[rev-vdW-DF2] ordered Sn₀.₂₅Ge₀.₇₅Se (Pm): hole conductivity effective mass (directional harmonic mean) = 0.351 mₑ
[PBEsol] 312 MAX phase Ti₃C₂Ge, +0.75% biaxial strain in the (0001) plane: a-axis lattice constant = 3.086 angstrom, c-axis lattice parameter = 17.65 angstrom, density = 5.481 g/cc, ⟨d_NN⟩ = 2.207 angstrom, minimum distance from C to its nearest neighbors = 2.080 angstrom, distance from C to its farthest first-shell neighbor = 2.185 angstrom; vs expt.: unstrained Ti3C2Ge (P63/mmc): a = 3.09, c = 17.76 Å, density = 5.55 g/cm³
[GLLB-SC] GaPSe₄ (I4̄), -1.2% biaxial strain in the (001) plane: electron effective mass = 0.78 mₑ
[SevenNet-0 (machine-learned potential)] Pb₄Nb₂O₉ (P3̄m1), at 8 GPa: cell volume per atom = 15.2 Å3/atom
[SevenNet-0 (machine-learned potential)] Ta₂Co₁₂P₇ (P6̄): E_form = -0.67 eV per atom
[GFN1-xTB (tight binding)] fluorite-type NiSi₂, +3% biaxial strain in the (111) plane: strain energy = 9.526 meV/atom, average in-plane stress (tensile positive) = 3.127 GPa
[r2SCAN] ordered Sc₀.₅Al₀.₅N (P3m1) (remark: without LO-TO splitting): highest optical phonon frequency at Γ = 685 cm-1
[r2SCAN] SnGe₄STe₄ (R3m) (remark: doubtful: it includes the strain energy of another functional's geometry): E_form = -0.09 eV per atom
[PBE] Na₂Hf₂O₅ (P4/mmm): a-axis lattice constant = 3.992 angstrom, c-axis lattice parameter = 8.115 angstrom, density = 6.202 g/cc, ⟨d_NN⟩ = 2.172 angstrom
[PET-OMat-S (machine-learned potential)] InAlPSb (Pmm2), +2.4% uniaxial strain along [001] (remark: without LO-TO splitting): highest optical phonon frequency at Γ = 352 cm-1
[MS2] CdTiO3 (Pm-3m), on the lattice of CdZrO3: calculated band gap E_g = 0.00 eV; vs expt.: unstrained CdTiO3 (phase not stated): band gap = 2.8 eV
[PBEsol] Zr₂NbRu₃Si₃ (Amm2): E_form = -0.88 eV per atom